Simulation summary

When Ni1 Si1 Sm1 (space group I41md, tetragonal) is calculated with LDA+U, the density of states within about 0.2 eV of the Fermi level is 1.214 states/eV per atom, the spin polarisation near the Fermi level is 47.52 % and the largest spin moment on one atom is 5.121 μB. When Co4 Fe5 Pt1 (space group P4/mmm, tetragonal) (+2.4% uniaxial deformation along [001]) is calculated with GGA-PBEsol, the mean transverse strain is -0.992 %.